Simulation summary

- W atom adsorbed on the Si/W-terminated C11b-WSi2(110) surface, unreconstructed surface: DFT (PBEsol) (remark: the same calculation in r2SCAN missed its lab check on pure metals' adatoms; its lowest form is W on Si's site plus Si adatom; this ideal face wouldn't be stable in equilibrium) migration energy along [-110] 2.19 eV, saddle-point energy for migration along [-110] relative to the path's lowest metastable state 0.34 eV, migration energy barrier transverse to [-110] 2.16 eV, hopping barrier across [-110] measured from the deepest metastable state on the hop path 0.32 eV
- Ru2Al3 (No. 139), vacancy-mediated Hf diffusion, on the Al sublattice, in a pair with one Al vacancy: RPBE on r2SCAN geometries (remark: not checked against measurements; a lower, disordered structure isn't counted; an upper bound; activation energies built on it missed their lab check) activation energy for migration within the (001) plane 1.30 eV, upper bound on the migration barrier for three-dimensional diffusion 3.51 eV, maximum saddle-point energy of the dopant-moving jumps, with the lowest dopant–vacancy pair as zero 0.95 eV
- diffusion of the interstitial C along the coincidence interface of tetragonal MoSi2(110) with Ru(0001), 7:19 coincidence cell, rotation angle 4.2°, Ru strained by 1.6% and 1.3%: RPBE (remark: the same calculation in r2SCAN missed its lab check; an idealized interface) migration energy along [-111] 1.39 eV, in-plane diffusion barrier normal to [-111] 1.39 eV, excess migration barrier over bulk for the easiest direction 1.03 eV, migration barrier in the easiest direction minus the bulk's, plus the segregation energy -2.25 eV
- migration of the complex of substitutional S and a vacancy on Al sites along the Σ3 (112) symmetric tilt grain boundary about [1-10] in CsCl-structured IrAl: DFT (r2SCAN) (remark: not checked against measurements) migration energy along [1-10] 2.87 eV, migration energy along [11-1] 3.69 eV, excess migration barrier over bulk for the easiest direction 0.78 eV, migration barrier in the easiest direction minus the bulk's, plus the segregation energy -0.36 eV
- Ni2Si (No. 62), diffusion of interstitial Mo, cell setting with b < a < c: PBEsol on r2SCAN geometries (remark: not checked against measurements; the whole cell distorts, so it may depend on the cell's size) migration energy along [010] 1.92 eV, Em (3D) 2.21 eV, formation energy of the highest transition state for Mo migration, referenced to bulk Mo 5.96 eV
- Ta4N3 (No. 139), diffusion of interstitial Ni, defect rock salt, vacancies ordered: DFT (r2SCAN) (remark: not checked against measurements; the ideal crystal is unstable in this method; a lower path may be missing) activation energy for migration within the (001) plane 4.04 eV, upper bound on the migration barrier for three-dimensional diffusion 4.30 eV, formation energy of the highest transition state for Ni migration, referenced to bulk Ni 6.47 eV
- Ti3SiC2 (No. 194), diffusion of interstitial Sb: DFT (r2SCAN) (remark: not checked against measurements; a lower path may be missing) activation energy for migration within the (001) plane 1.60 eV, formation energy of the highest transition state for Sb migration, referenced to bulk Sb 3.05 eV
- V2AlC (No. 194), vacancy-mediated Ca diffusion, on the Al sublattice, in a pair with one Al vacancy: optB86b-vdW on r2SCAN geometries (remark: not checked against measurements; an upper bound; activation energies built on it missed their lab check) activation energy for migration within the (001) plane 0.68 eV, maximum saddle-point energy of the dopant-moving jumps, with the lowest dopant–vacancy pair as zero 0.11 eV
- W (Pm-3n), Fe migration by the interstitial mechanism: RPBE on r2SCAN geometries (remark: not checked against measurements; activation energies built on it missed their lab check) Em (3D) 0.71 eV
- diffusion of the interstitial C along the coincidence interface of C54 TiSi2(001) with Si-terminated 3C-SiC(111), matched at 3:7 surface cells, rotated by 10.7°, SiC strained by 1.6% and 1%, with a the shortest axis and c the longest: DFT (PBEsol) (remark: the same calculation in r2SCAN missed its lab check; an idealized interface) migration energy along [110] 1.83 eV, in-plane diffusion barrier normal to [110] 1.83 eV, excess migration barrier over bulk for the easiest direction 0.89 eV, migration barrier in the easiest direction minus the bulk's, plus the segregation energy -0.61 eV
- TaN (No. 189), diffusion of interstitial Ni: optB86b-vdW on r2SCAN geometries (remark: not checked against measurements) migration energy along [001] 1.80 eV, Em (3D) 2.80 eV
- ScAl (Pm-3m), Mn migration by the vacancy mechanism, on Al's site, paired with a vacancy of Al: PBEsol on r2SCAN geometries (remark: not checked against measurements; the whole cell distorts, so it may depend on the cell's size; an upper bound; activation energies built on it missed their lab check) Em (3D) 2.74 eV, maximum saddle-point energy of the dopant-moving jumps, with the lowest dopant–vacancy pair as zero 1.86 eV
- TiSi2 (Cmcm), Pd migration by the vacancy mechanism, on Ti's site, paired with a vacancy of Ti, axes a < c < b: PBEsol on r2SCAN geometries (remark: not checked against measurements; activation energies built on it missed their lab check) migration energy along [001] 4.00 eV, upper bound on Em for in-plane migration in (010) 4.93 eV, upper bound on the migration barrier for three-dimensional diffusion 6.39 eV, maximum saddle-point energy of the dopant-moving jumps, with the lowest dopant–vacancy pair as zero 4.00 eV
- Rh (Fm-3m), Bi migration by the vacancy mechanism, on Rh's site, paired with a vacancy of Rh: DFT (r2SCAN) (remark: not checked against measurements) Em (3D) 1.98 eV, maximum saddle-point energy of the dopant-moving jumps, with the lowest dopant–vacancy pair as zero 0.74 eV, Eb(solute–vacancy), with Eb > 0 for attraction 0.63 eV
- Ag (No. 225), vacancy-mediated Ru diffusion, on the Ag sublattice, in a pair with one Ag vacancy: PBEsol on r2SCAN geometries (remark: not checked against measurements) Em (3D) 1.41 eV, maximum saddle-point energy of the dopant-moving jumps, with the lowest dopant–vacancy pair as zero 1.41 eV, Eb(solute–vacancy), with Eb > 0 for attraction 0.04 eV
- NbN (No. 187), diffusion of interstitial Rh: PBEsol on r2SCAN geometries (remark: not checked against measurements) activation energy for migration within the (001) plane 2.14 eV, Em (3D) 2.88 eV, formation energy of the highest transition state for Rh migration, referenced to bulk Rh 12.23 eV